(010)-oriented PdSbS surface (space group Pca2_1)
functional: r2SCAN+rVV10
vacuum work function: 5.20 eV

(301)-oriented Li4YbMg4 surface (space group I4/mmm)
functional: DFT-r2SCAN
vacuum work function: 3.53 eV